Formula; Symmetry; Case; Method; Remark; Result
dissociative electron capture by gaseous GeCl3(OAc) to give GeCl2(OAc)⁻ and atomic chlorine; -; -; B2GP-PLYP-D3(BJ)//ωB97X-D3(BJ); not checked against measurements; thermochemical threshold energy at 0 K 0.07 eV
α-cristobalite SiO2(101) with 4.9 single silanols per nm²; -; "band of the bend of OH bonded to Si (the 2nd highest in wavenumber of 3 such; one mode per cell) at the reacting site after the step O-H* + SiMe2(NMe2)2 → O-SiMe2(NMe2)* + HNMe2, 1.6 nm² cell"; PBEsol; "not checked against measurements; the product may have lower forms"; infrared intensity (per cell, field normal to the surface) 19 km/mol
a 4-atom Co cluster on bare ZrN(100); -; unreacted with the surface; RPBE; the same calculation in r2SCAN+rVV10 missed its lab check; energy of the heaped or upright form less the flat-lying form -0.38 eV
bare W(110); -; "reaction MeSH → CH3S* + H* (by C-H scission; MeSH = methanethiol), 1.13 nm² cell"; RPBE//r2SCAN+rVV10; not checked against measurements; reaction energy (from the separated reactants to the adsorbed products) -1.05 eV
CO adsorbed on Si(100)-(2×1), with one F on each dimer atom; -; coverage 0.85 per nm², reacted: its C on 2 Si, inserted into a surface bond, and in the surface 1 Si-Si bond opened; HSE06-D3//r2SCAN+rVV10; "not checked against measurements; other products may be lower"; reactive adsorption energy from the gas (negative if exothermic) -0.33 eV
TiN(100) (clean surface); -; "tetrakis(dimethylamido)zirconium adsorbed on a full inhibitor layer of butanethiol (bound by BuSH → C4H9S* + ½ H2; 5.6 per nm²), 1.78 nm² cell, gas at 10 Pa"; transition-state theory on optB88-vdW//r2SCAN+rVV10; "not checked against measurements; the reference layer relaxed to a lower form; with estimated vibrations"; log10 of the equilibrium fractional coverage by the intact molecule, ignoring reactions (250 °C) -8.7
gas-phase reaction Hf(NMe2)3(OtBu) → Hf(NMe2)2(OtBu) + NMe2; -; -; r2SCAN-D4//PBE0-D3(BJ); not checked against measurements; bond dissociation enthalpy at 298 K 362.6 kJ/mol
an isolated pair of neutral He and Al atoms; -; lowest electronic state found, relative to the separate atoms; scalar-relativistic MP2; not checked against measurements; "interaction energy (2 Å apart) 0.505 eV; interaction energy (2.2 Å apart) 0.298 eV; interaction energy (2.4 Å apart) 0.168 eV; interaction energy (2.6 Å apart) 0.090 eV; interaction energy (2.8 Å apart) 0.045 eV"
regular O atom near the a-Al2O3/a-In3GaZn2O8 interface; -; 1.1 Å into the amorphous In3GaZn2O8 from interface 1, total charge +1, reaction: O-H → H on another O, sought towards the channel's middle; HISS; "one path at one site in one model; may include a change elsewhere in the stack; not checked against measurements"; "forward barrier 2.04 eV; reverse barrier 0.58 eV; reaction energy (final less initial state) 1.47 eV"
Cu; Fm-3m, #225; atomic O adsorbate on the (111)-oriented surface, unreconstructed, with the B step (close-packed, with a triangular microfacet), on the vicinal (332) surface with terraces 11.7 Å wide, one O per 7.6 Å of step, with O at the step, bonded to 1 Cu of the step's edge; PBEsol; -; "height above the unrelaxed step edge 1.30 Å; offset from the unrelaxed step edge towards the lower terrace 0.80 Å; shortest O-Cu distance 1.69 Å"
gaseous AlClBr⁻; -; singlet, anion of: bromochloroaluminium; ωB97X-D3(BJ); -; "Hirshfeld charge on the Al atom -0.14 e; Hirshfeld charge on the Cl atom -0.42 e; Hirshfeld charge on the Br atom -0.45 e"
(0001)-oriented 4H-SiC whose topmost Si atoms each carry one chemisorbed H; -; reaction Si-H* + MoO2Cl2 → Si-MoO2Cl* + HCl, 0.98 nm² cell, gas at 10 Pa; transition-state theory on r2SCAN+rVV10; "this method missed its lab check on sticking probabilities; a lower path may exist; on the hexagonally stacked one of this polytype's two terraces; with estimated vibrations"; "log10 of the prefactor of the reaction from the adsorbed state in s⁻¹ (250 °C) 11.6; log10 of the rate constant of the reaction from the adsorbed state in s⁻¹ (250 °C) -13.6"
amorphous SiO2 (OH/Si = 1/6, modeled as Si36O75H6); -; reaction Si-OH + HCl → Si-Cl + H2O of one molecule with one Si-OH bond, at one 1.62 Å bond picked for a low transition state, with the attacked Si bonded to 4 O, and the leaving O to 1 H and 1 Si at an angle of 118° to the bond; r2SCAN+rVV10; "the glass is a bond-switching model; rough, as the saddle's unstable mode wasn't resolved; a higher saddle may lie on the way"; zero-point correction to the transition-state energy (relative to the free gas and the empty glass) 0.12 eV
HfO2; Pca21; interstitial H next to interstitial H, charge +1, spin 1/2, about C1 symmetry; PBEsol on HSE06 geometries; "this charge is never the stable one; the electron may be partly the host's own"; "net spin on all the H atoms 0.25 electrons; net spin on all the Hf atoms 0.42 electrons; net spin on all the O atoms 0.33 electrons"
GaF3 (01-12) facet at its site of sixfold coordination; -; reaction Ga* + 3 F* + 2 Hhfac(g) → Ga vacancy + GaF(hfac)2(g) + 2 HF(g) at a top Ga atom (originally bonded to 6 F), 2.01 nm² cell; HSE06-D3(BJ)//r2SCAN+rVV10; r2SCAN+rVV10 missed its lab check on which materials etch; overall reaction energy per atom removed 3.12 eV
amorphous InGaZnO4; -; "O atom (bonded to 2 Ga and 1 Zn; to 2 Ga and 2 Zn without the defect; 3.64 Å from the defect) at interstitial H (charge +1; as a hydroxyl; nearest metals Ga at 2.4 Å, Zn at 2.4 Å, Zn at 2.5 Å, Zn at 2.8 Å and Ga at 2.9 Å)"; HSE06 on r2SCAN geometries; "such values missed their lab check; a learned potential made the glass"; quadrupole coupling C_Q of ¹⁷O 5.13 MHz